DFT results

formula	space group	case	theory	result
rock-salt YS	Fm-3m	(001) surface, 10.9 Å film	HSE06	vacuum work function 2.3 eV
BaHAt	P4/nmm, No. 129	(100)-oriented surface, 9.4 Å thick film	PBEsol	surface energy σ 0.4 J/m²
B2 TiRu	Pm-3m	Y substituting for Ti, 1 in 16	r2SCAN	unit-cell parameter a 3.088 Å; ⟨d⟩ from the doped site to its 8 NNs 2.763 Å; ΔV_atom/V_atom 2.089 %
Cd3Se2Te	I-4m2, No. 119	neutral Te self-interstitial (Te_i), 30 atoms/cell	r2SCAN0	computed maximum bandgap in the neighbourhood of the Fermi energy 2.247 eV; computed occupied-unoccupied gap 2.247 eV